Computed values

Within r2SCAN+rVV10, Mg-substituted polar orthorhombic ZrO₂ with Mg on 3.12% of cation sites and 1.56% of the O sites vacant to compensate it ((111) film at -2% biaxial strain, one quasi-random Zr31MgO63 cell, single domain, axis 1 the long one and 3 along the polarization as counted from fluorite) (remark: not checked against measurements) is found to have a piezoelectric constant d33,f of a clamped film (along its normal) of -3.71 pm/V. polar orthorhombic (Pca21) Hf0.5Zr0.5O2 with Ce on 6.25% of the cation sites ((111) film at -1% biaxial strain, one quasi-random Hf15Zr15Ce2O64 cell, single domain, axis 1 the long one and 3 along the polarization as counted from fluorite) was studied in DFT (LDA) (remark: not checked against measurements), where its piezoelectric constant d33,f of a clamped film (along its normal) equals -2.64 pm/V. Within r2SCAN+rVV10, wurtzite AlN with Li on 16.7% of the cation sites and Ta on 16.7% of the cation sites (stress-free, one quasi-random Al32Li8Ta8N48 cell, single domain) (remark: this method missed its lab check; functionals disagree widely) is found to have a piezoelectric constant d33,f of a clamped film (along c) of 20.42 pm/V. wurtzite AlN doped with 16.7% Sc on the cation sites ((0001) film at +3% biaxial strain, one quasi-random Al40Sc8N48 cell, single domain) was studied in r2SCAN+rVV10 (remark: not checked against measurements), where its piezoelectric constant d33,f of a clamped film (along its normal) equals 14.02 pm/V. wurtzite GaN doped with 8.33% Sc on the cation sites ((0001) film at -1% biaxial strain, one quasi-random Ga44Sc4N48 cell, single domain) was studied in DFT-PBEsol (remark: the same calculation in r2SCAN+rVV10 missed its lab check), where its piezoelectric constant d33,f of a clamped film (along its normal) equals 2.18 pm/V. Within DFT-r2SCAN, wurtzite AlN doped with 25% Sc on the cation sites ((0001) film at -1% biaxial strain, one quasi-random Al36Sc12N48 cell, single domain) (remark: not checked against measurements) is found to have a piezoelectric constant d33,f of a clamped film (along its normal) of 6.79 pm/V. wurtzite AlN doped with 8.33% Sc on the cation sites ((0001) film at +1% biaxial strain, one quasi-random Al44Sc4N48 cell, single domain) was studied in DFT-PBEsol (remark: not checked against measurements), where its piezoelectric constant d33,f of a clamped film (along its normal) equals 7.58 pm/V. Within r2SCAN+rVV10, wurtzite ZnO ((0001) film at +2% biaxial strain, single domain) (remark: not checked against measurements; may be wrong, to judge by measurements) is found to have a piezoelectric constant d33,f of a clamped film (along its normal) of 9.01 pm/V. Within DFT-PBEsol, Zr-doped wurtzite Al₀.₇₅Sc₀.₂₅N with Zr on 6.25% of cation sites and charge-compensating vacancies on 2.08% of cation sites ((0001) film at -3% biaxial strain, one quasi-random Al32Sc12Zr3N48 cell, single domain) (remark: the same calculation in r2SCAN+rVV10 missed its lab check) is found to have a piezoelectric constant d33,f of a clamped film (along its normal) of 8.08 pm/V. wurtzite GaN with In on 33.3% of the cation sites ((0001) film at +1% biaxial strain, one quasi-random Ga32In16N48 cell, single domain) was studied in DFT (LDA) (remark: the same calculation in r2SCAN+rVV10 missed its lab check), where its piezoelectric constant d33,f of a clamped film (along its normal) equals 3.52 pm/V. Within DFT-r2SCAN, Ba-substituted polar orthorhombic Hf₀.₅Zr₀.₅O₂ with Ba on 3.12% of cation sites and 1.56% of the O sites vacant to compensate it ((111) film at +1% biaxial strain, one quasi-random Zr16Hf15BaO63 cell, single domain, axis 1 the long one and 3 along the polarization as counted from fluorite) (remark: not checked against measurements) is found to have a piezoelectric constant d33,f of a clamped film (along its normal) of -2.59 pm/V. Within DFT-r2SCAN, Pca2₁ ZrO₂ with Y on 9.38% and V on 9.38% of the cation sites (stress-free, one quasi-random Zr26Y3V3O64 cell, single domain, axis 1 the long one and 3 along the polarization as counted from fluorite) (remark: not checked against measurements; the polar phase is strongly distorted; functionals disagree widely) is found to have a piezoelectric constant d33,f of a clamped film (along c) of -14.53 pm/V. Within DFT-PBEsol, polar orthorhombic (Pca21) Hf0.5Zr0.5O2 with Mg on 3.12% of the cation sites and compensating vacancies on 1.56% of the O sites ((001) film at -1% biaxial strain, one quasi-random Zr16Hf15MgO63 cell, single domain, axis 1 the long one and 3 along the polarization as counted from fluorite) (remark: not checked against measurements) is found to have a piezoelectric constant d33,f of a clamped film (along its normal) of -2.42 pm/V. Within DFT-PBEsol, polar orthorhombic HfO₂ (S.G. 29, Pca21), 1.56% O site vacancies, uncompensated ((001) film at 0% biaxial strain, Hf32O63 cell, single domain, axis 1 the long one and 3 along the polarization as counted from fluorite) (remark: not checked against measurements) is found to have a piezoelectric constant d33,f of a clamped film (along its normal) of -3.88 pm/V. Within DFT-PBEsol, wurtzite GaN doped with 4.17% B on the cation sites ((0001) film at +3% biaxial strain, one quasi-random Ga46B2N48 cell, single domain) (remark: the same calculation in r2SCAN+rVV10 missed its lab check) is found to have a piezoelectric constant d33,f of a clamped film (along its normal) of 3.26 pm/V. nitrogen-doped polar orthorhombic HfO₂ (space group Pca2_1), N on 3.12% of anion sites, compensating V_O on 1.56% of O sites ((111) film at -2% biaxial strain, Hf32O61N2 cell, single domain, axis 1 the long one and 3 along the polarization as counted from fluorite) was studied in DFT (LDA) (remark: not checked against measurements), where its piezoelectric constant d33,f of a clamped film (along its normal) equals -1.87 pm/V. wurtzite GaN doped with 25% Sc on the cation sites ((0001) film at +3% biaxial strain, one quasi-random Ga36Sc12N48 cell, single domain) was studied in DFT (LDA) (remark: the same calculation in r2SCAN+rVV10 missed its lab check), where its piezoelectric constant d33,f of a clamped film (along its normal) equals 12.13 pm/V. polar orthorhombic (Pca21) HfO2 with Ca on 6.25% of the cation sites and compensating vacancies on 3.12% of the O sites ((111) film at -2% biaxial strain, one quasi-random Hf30Ca2O62 cell, single domain, axis 1 the long one and 3 along the polarization as counted from fluorite) was studied in DFT-PBEsol (remark: not checked against measurements), where its piezoelectric constant d33,f of a clamped film (along its normal) equals -3.84 pm/V. Within DFT (LDA), Gd-substituted polar orthorhombic HfO₂ with Gd on 6.25% of cation sites and 1.56% of the O sites vacant to compensate it ((001) film at 0% biaxial strain, one quasi-random Hf30Gd2O63 cell, single domain, axis 1 the long one and 3 along the polarization as counted from fluorite) (remark: not checked against measurements) is found to have a piezoelectric constant d33,f of a clamped film (along its normal) of -3.85 pm/V. Within r2SCAN+rVV10, wurtzite GaN doped with 8.33% La on the cation sites ((0001) film at +3% biaxial strain, one quasi-random Ga44La4N48 cell, single domain) (remark: this method missed its lab check) is found to have a piezoelectric constant d33,f of a clamped film (along its normal) of 4.33 pm/V. Ba-substituted polar orthorhombic ZrO₂ with Ba on 6.25% of cation sites and 3.12% of the O sites vacant to compensate it ((001) film at -2% biaxial strain, one quasi-random Zr30Ba2O62 cell, single domain, axis 1 the long one and 3 along the polarization as counted from fluorite) was studied in DFT (LDA) (remark: not checked against measurements; functionals disagree widely), where its piezoelectric constant d33,f of a clamped film (along its normal) equals -4.37 pm/V. Within DFT-r2SCAN, La-substituted polar orthorhombic Hf₀.₅Zr₀.₅O₂ with La on 6.25% of cation sites and 1.56% of the O sites vacant to compensate it ((111) film at -3% biaxial strain, one quasi-random Hf15Zr15La2O63 cell, single domain, axis 1 the long one and 3 along the polarization as counted from fluorite) (remark: not checked against measurements) is found to have a piezoelectric constant d33,f of a clamped film (along its normal) of -8.74 pm/V. Within DFT (LDA), wurtzite AlN doped with 16.7% Lu on the cation sites ((0001) film at -1% biaxial strain, one quasi-random Al40Lu8N48 cell, single domain) (remark: the same calculation in r2SCAN+rVV10 missed its lab check) is found to have a piezoelectric constant d33,f of a clamped film (along its normal) of 5.75 pm/V. polar orthorhombic (Pca21) Hf0.5Zr0.5O2 with Lu on 6.25% of the cation sites and compensating vacancies on 1.56% of the O sites ((111) film at +2% biaxial strain, one quasi-random Hf15Zr15Lu2O63 cell, single domain, axis 1 the long one and 3 along the polarization as counted from fluorite) was studied in DFT-PBEsol (remark: not checked against measurements), where its piezoelectric constant d33,f of a clamped film (along its normal) equals 0.58 pm/V. wurtzite GaN ((0001) film at +3% biaxial strain, single domain) was studied in DFT-r2SCAN (remark: not checked against measurements), where its piezoelectric constant d33,f of a clamped film (along its normal) equals 3.19 pm/V. Within r2SCAN+rVV10, polar orthorhombic (Pca21) HfO2 with Ce on 6.25% of the cation sites ((001) film at 0% biaxial strain, one quasi-random Hf30Ce2O64 cell, single domain, axis 1 the long one and 3 along the polarization as counted from fluorite) (remark: not checked against measurements) is found to have a piezoelectric constant d33,f of a clamped film (along its normal) of -3.77 pm/V. wurtzite-structure AlN containing 8.33 at.% magnesium and 8.33 at.% titanium relative to total cations ((0001) film at -3% biaxial strain, one quasi-random Al40Mg4Ti4N48 cell, single domain) was studied in r2SCAN+rVV10 (remark: this method missed its lab check), where its piezoelectric constant d33,f of a clamped film (along its normal) equals 2.96 pm/V. Within DFT-HSE06, Pca2_1 ZrO₂:(Y,Ti) with 6.25% Y and 3.12% Ti on the cation sublattice and 1.56% charge-compensating V_O on the O sublattice (stress-free, one quasi-random Zr29Y2TiO63 cell, single domain, axis 1 the long one and 3 along the polarization as counted from fluorite) (remark: not checked against measurements; functionals disagree widely) is found to have a piezoelectric constant d33,f of a clamped film (along c) of -13.49 pm/V. Within r2SCAN+rVV10, wurtzite GaN doped with 33.3% Y on the cation sites ((0001) film at +1% biaxial strain, one quasi-random Ga32Y16N48 cell, single domain) (remark: this method missed its lab check) is found to have a piezoelectric constant d33,f of a clamped film (along its normal) of 9.82 pm/V. polar orthorhombic (Pca21) Hf0.5Zr0.5O2 with Ge on 6.25% of the cation sites (stress-free, one quasi-random Hf15Zr15Ge2O64 cell, single domain, axis 1 the long one and 3 along the polarization as counted from fluorite) was studied in r2SCAN+rVV10 (remark: not checked against measurements), where its piezoelectric constant d33,f of a clamped film (along c) equals -4.54 pm/V. wurtzite AlN with Ca on 16.7% of the cation sites and Si on 16.7% of the cation sites ((0001) film at -1% biaxial strain, one quasi-random Al32Ca8Si8N48 cell, single domain) was studied in r2SCAN+rVV10 (remark: this method missed its lab check; functionals disagree widely), where its piezoelectric constant d33,f of a clamped film (along its normal) equals 2.67 pm/V. Hf₀.₅Zr₀.₅O₂ in space group Pca2₁ (No. 29) ((101) film at +2% biaxial strain, one quasi-random Hf16Zr16O64 cell, single domain, axis 1 the long one and 3 along the polarization as counted from fluorite) was studied in DFT-r2SCAN (remark: not checked against measurements), where its piezoelectric constant d33,f of a clamped film (along its normal) equals -2.97 pm/V.